First-principles data

Q: What does PBEsol give for the (110) face of Cu2RuSc8 in C2/m, No. 12 (film thickness 4.5 Å)?
A: The E_surf is 1.43 J/m².

Task: estimate the HSE06 result for the (10-10) face of MnNi5 in P-62m, No. 189 (film thickness 3.7 Å) (remark: doubtful: it includes the strain energy of another functional's geometry).
Answer: E_surf 1.71 J/m²

Task: estimate the HSE06 result for the (100) face of GaGeLaZn2 in Imm2, No. 44 (film thickness 8.5 Å) (remark: doubtful: it includes the strain energy of another functional's geometry).
Answer: E_surf 0.95 J/m²

Task: estimate the HSE06 result for the (010) surface of AgF2 in Pbcn (10.6 Å film) (remark: doubtful: it includes the strain energy of another functional's geometry).
Answer: E_surf 0.80 J/m²

Q: What does SevenNet-0 (machine-learned potential) give for the (100) face of SeTi2 in C2/m, No. 12 (film thickness 13.7 Å)?
A: The E_surf is 0.76 J/m².

Q: What does r2SCAN give for the (010) face of Ba2InPt2 in C2/c, No. 15 (film thickness 6.2 Å)?
A: The E_surf is 0.76 J/m².

Task: estimate the SevenNet-l3i5 (machine-learned potential) result for the (010) face of AgCsSe4 in P212121, No. 19 (film thickness 8.9 Å) (remark: doubtful: the cell's symmetry or starting geometry may have kept it from a lower structure).
Answer: E_surf 0.11 J/m²

Task: estimate the PET-OMat-S (machine-learned potential) result for the (001) surface of Cs2PuO2Cl4 in C2/m (11.8 Å film).
Answer: E_surf 0.04 J/m²

Task: estimate the r2SCAN result for the (10-10) surface of PdWP2 in P63/mmc (11.8 Å film).
Answer: E_surf 1.49 J/m²

Task: estimate the rev-vdW-DF2 result for the (10-10) face of MgRh3Y2 in P-3m1, No. 164 (film thickness 4.0 Å) (remark: doubtful: it includes the strain energy of another functional's geometry).
Answer: E_surf 1.67 J/m²

Q: What does HSE03 give for the (001) face of Mo3Nb2Si10 in Fmmm, No. 69 (film thickness 11.4 Å) (remark: doubtful: it includes the strain energy of another functional's geometry)?
A: The E_surf is 2.15 J/m².

Q: What does r2SCAN give for the (100) face of Cl4HNa5 in I4/mmm, No. 139 (film thickness 5.9 Å)?
A: The E_surf is 0.40 J/m².

Task: estimate the HSE06 result for the (100) face of CrS3Th in Pnma, No. 62 (film thickness 10.6 Å) (remark: not the ground state; doubtful: it includes the strain energy of another functional's geometry).
Answer: E_surf 0.55 J/m²

Q: What does PBEsol give for the (10-10) surface of Sc3IrGa2Al3 in P-62m (5.7 Å film)?
A: The E_surf is 1.78 J/m².

Task: estimate the HSE06 result for the (10-10) face of O8SiSrV2 in P-3, No. 147 (film thickness 13.8 Å).
Answer: E_surf 0.78 J/m²

Q: What does SevenNet-0 (machine-learned potential) give for the (010) face of Mg2Nb2O7 in C2/m, No. 12 (film thickness 8.7 Å)?
A: The E_surf is 0.65 J/m².

Task: estimate the HSE06 result for the (110) face of Al2InIr3 in P4/mmm, No. 123 (film thickness 10.5 Å) (remark: doubtful: it includes the strain energy of another functional's geometry).
Answer: E_surf 2.12 J/m²

Task: estimate the HSE06 result for the (101) face of GeRu5Ti4 in P4/mmm, No. 123 (film thickness 9.0 Å) (remark: doubtful: it includes the strain energy of another functional's geometry).
Answer: E_surf 3.07 J/m²

Task: estimate the r2SCAN result for the (11-20) face of HfP2Sb2Zr3 in P3m1, No. 156 (film thickness 9.5 Å).
Answer: E_surf 1.60 J/m²

Task: estimate the LDA result for the (110) face of CrRh in P4/mmm, No. 123 (film thickness 5.5 Å) (remark: doubtful: it includes the strain energy of another functional's geometry).
Answer: E_surf 4.04 J/m²

Q: What does PBEsol give for the (11-20) face of Ba4GeSi in R-3m, No. 166 (film thickness 8.3 Å)?
A: The E_surf is 0.51 J/m².

Q: What does optB86b-vdW give for the (010) face of Al2As3In in Cc, No. 9 (film thickness 18.5 Å) (remark: doubtful: it includes the strain energy of another functional's geometry)?
A: The E_surf is 0.79 J/m².

Q: What does rev-vdW-DF2 give for the (10-10) face of AlAs2In2P in P-3m1, No. 164 (film thickness 13.4 Å) (remark: doubtful: it includes the strain energy of another functional's geometry)?
A: The E_surf is 0.66 J/m².

Q: What does r2SCAN give for the (101) face of CuY3Zn2 in P4/mmm, No. 123 (film thickness 9.9 Å)?
A: The E_surf is 1.38 J/m².

Task: estimate the PET-OMAD-S (machine-learned potential) result for the (100) face of Mo3Ti2 in C2/m, No. 12 (film thickness 12.7 Å).
Answer: E_surf 2.28 J/m²

Q: What does WC give for the (100) surface of Rh2InSn in I4/mmm (4.4 Å film)?
A: The E_surf is 1.30 J/m².

Task: estimate the PET-OMat-S (machine-learned potential) result for the (010) face of CdPbSn2Te4 in C2/m, No. 12 (film thickness 4.4 Å).
Answer: E_surf 0.10 J/m²

Task: estimate the PET-OMat-S (machine-learned potential) result for the (110) face of RuTa in Cmmm, No. 65 (film thickness 9.0 Å).
Answer: E_surf 2.03 J/m²

Q: What does WC give for the (100) surface of Ta4Co5 in I4/mmm (12.0 Å film) (remark: doubtful: it includes the strain energy of another functional's geometry)?
A: The E_surf is 3.56 J/m².

Task: estimate the HSE06 result for the (110) face of PdPtScZr in F-43m, No. 216 (film thickness 7.0 Å) (remark: doubtful: it includes the strain energy of another functional's geometry).
Answer: E_surf 1.27 J/m²

Task: estimate the HSE06 result for the (100) face of GeO8SrV2 in C2/m, No. 12 (film thickness 12.6 Å).
Answer: E_surf 1.87 J/m²

Q: What does r2SCAN give for the (001) face of Cu6GeZn5 in P2/m, No. 10 (film thickness 19.1 Å)?
A: The E_surf is 1.19 J/m².